ordered Hf0.5Zr0.5O2 [Pc, no. 7], Al-for-Hf substitution (Al_Hf), spin state with total moment 2 μB for defect charge +1 and 1 μB for defect charge 0; HISS (remark: the same atoms are lower as another defect; such values missed their lab check); emission FWHM at 0 K for electron capture in charge state +1: 0.53 eV
monoclinic HfO2 [P21/c], C on O's site next to La on Hf's site, on the O site with 4 Hf neighbours at a mean 2.20 Å, net spin 1 μB at charge -2 and 0 μB at charge -3, in a metastable form at charge -3; DD-r²SCAN (remark: the pair isn't bound at some charges; such values missed their lab check); emission FWHM at 0 K for electron capture in charge state -2: 0.47 eV